{"formula": "SrY2Sn9", "sg": "P4/mmm", "xc": "optB88-vdW", "density of states within about 0.4 eV of the Fermi level [states/eV per atom]": 0.491}
{"formula": "Ge4Sb2Te5Se", "sg": "Pm", "xc": "HSE", "density of states within about 0.4 eV of the Fermi level [states/eV per atom]": 0.203}
{"formula": "YB", "sg": "R-3m, rhombohedral", "xc": "HSE", "density of states within about 0.4 eV of the Fermi level [states/eV per atom]": 0.601}
{"formula": "Al3Ga2O8", "sg": "C2/m, monoclinic", "case": "phosphorus on the oxygen site (site 1 of 3), substitution level 1/16", "xc": "r²SCAN", "density of states within about 0.4 eV of the Fermi level [states/eV per atom]": 0.102}
{"formula": "cobalt distannide", "sg": "I4/mcm, tetragonal", "case": "bismuth on the cobalt site, substitution level 1/8", "xc": "HSE", "density of states within about 0.4 eV of the Fermi level [states/eV per atom]": 0.427}
{"formula": "NiRh2Mo", "sg": "Amm2, orthorhombic", "xc": "GGA-PBEsol", "density of states within about 0.4 eV of the Fermi level [states/eV per atom]": 0.875}
{"formula": "Sn2LaBa3O9", "sg": "P-3m1, trigonal", "case": "neutral barium vacancy defect (site 1 of 2), cell size N_atoms = 30", "xc": "r²SCAN+rVV10", "density of states within about 0.4 eV of the Fermi level [states/eV per atom]": 0.773}
{"formula": "Sn6CuAu7Pd2", "sg": "Pm, monoclinic", "case": "silver on the gold site (site 6 of 7), substitution level 1/14", "xc": "r²SCAN+SOC", "density of states within about 0.4 eV of the Fermi level [states/eV per atom]": 0.337}
{"formula": "L12 Ru3Nb", "case": "germanium on the niobium site, x_Ge = 25%", "xc": "r²SCAN", "density of states within about 0.4 eV of the Fermi level [states/eV per atom]": 1.052}
{"formula": "Mo2Ta2SSe7", "sg": "Pm, monoclinic", "xc": "r²SCAN", "density of states within about 0.4 eV of the Fermi level [states/eV per atom]": 0.492}
{"formula": "Mo3Nb2HfN6", "sg": "P312, trigonal", "case": "tungsten on the niobium site (site 2 of 2), substitution level 1/6", "xc": "WC", "density of states within about 0.4 eV of the Fermi level [states/eV per atom]": 0.394}
{"formula": "Y3CuAl3", "sg": "P-1", "case": "neutral Cu vacancy, 28-atom cell", "xc": "HSE", "density of states within about 0.4 eV of the Fermi level [states/eV per atom]": 0.620}